| compound | space group | case | functional | remark | substitution energy [eV] |
|---|---|---|---|---|---|
| Pt1 Te1 | R-3m | W(Pt), substituted fraction x = 1/14 | r2SCAN+rVV10 | - | 1.9 |
| Hf3SnSe6Te2 | - | Br substituting for Te (next to 3 Hf) in a sheet, 1 in 6 | r2SCAN+rVV10 | doubtful: it includes the strain energy of another functional's geometry | -1.5 |
| Al2BP2As | I-4m2 | Sb substituting for P, 1 in 18 | r2SCAN+SOC | - | 1.3 |
| Hf1 N4 Nb1 Zr2 | P2/m | O(N) (next to 2 Hf, 1 Nb and 3 Zr), substituted fraction x = 1/16 | SevenNet-0 (machine-learned potential) | - | -1.3 |
| rhombohedral BiFeO3 | - | Ga(Fe), substituted fraction x = 1/8 | N12 | doubtful: it includes the strain energy of another functional's geometry | -1.8 |
| Ge1 Si1 Ti2 V2 | P4mm | Mo(V), substituted fraction x = 1/8 | PET-OMat-S (machine-learned potential) | - | 0.3 |
| ScAlN2 | Pm | Si substituting for Al (site 3 of 4), 1 in 8 | r2SCAN+D3(BJ) | - | 1.7 |
| Mn1 S4 Y2 | Cmc21 | As(S) (site 4 of 4), substituted fraction x = 1/16 | r2SCAN meta-GGA | not the ground state | 2.9 |
| La4 Mg3 | Cmmm | Sn(Mg), substituted fraction x = 1/12 | r2SCAN+SOC | doubtful: it includes the strain energy of another functional's geometry | -1.8 |
| Al5 Co1 Ta1 | P4/mmm | Cu(Co), substituted fraction x = 1/4 | MACE-MPA-0 (machine-learned potential) | - | 1.6 |
| Ag2 F7 K3 | Ccce | Au(Ag), substituted fraction x = 1/4 | r2SCAN meta-GGA | - | 1.0 |
| wurtzite-stannite Cu2ZnSiS4 | - | Sn(Cu), substituted fraction x = 1/8 | r2SCAN+rVV10 | doubtful: it includes the strain energy of another functional's geometry | 3.0 |
| TaS2 | R-3m | Bi substituting for S (site 1 of 2), 1 in 16 | r2SCAN+D3(BJ) | - | 2.6 |
| Ga1 In1 O4 Zn1 | R3m | Li(Ga), substituted fraction x = 1/7 | r2SCAN meta-GGA | - | 3.7 |
| Cu2 Ge1 Hg1 S2 Te2 | Fmm2 | Zn(Cu), substituted fraction x = 1/8 | DFT-LDA | doubtful: it includes the strain energy of another functional's geometry | -0.2 |
| Ca2SnO4 | Pbam | V substituting for Ca, 1 in 8 | DFT-LDA | - | 3.8 |
| Pd8 V1 | I4/mmm | Pt(Pd) (next to 10 Pd and 2 V), substituted fraction x = 1/24 | r2SCAN meta-GGA | - | -0.2 |
| monoclinic As2Se3 | P21/c | Pb(As) (site 2 of 2), substituted fraction x = 1/16 | MACE-MPA-0+D3(BJ) (machine-learned potential) | doubtful: it relaxed to a cell whose proportions differ from the given one's by over 8% | -0.4 |
| Chevrel-phase Mo3Te4 | - | Ti(Mo), substituted fraction x = 1/12 | r2SCAN meta-GGA | - | -0.7 |
| Cu1 K2 S4 V1 | Fddd | P(S), substituted fraction x = 1/16 | DFT-LDA | doubtful: it includes the strain energy of another functional's geometry | 2.5 |
| N1 Ti4 | Cmmm | As(N), substituted fraction x = 1/6 | DFT (PBEsol) | - | 4.5 |
| Ag1 B1 O2 | I-42d | S(O), substituted fraction x = 1/16 | r2SCAN meta-GGA | - | 2.1 |
| In1 Sb1 Se2 | R-3m | As(Se), substituted fraction x = 1/14 | DFT-LDA | doubtful: it includes the strain energy of another functional's geometry | 0.5 |
| Ca1 Cu1 O2 | P4/mmm | Rh(Cu), substituted fraction x = 1/8 | DFT (PBEsol) | - | 0.9 |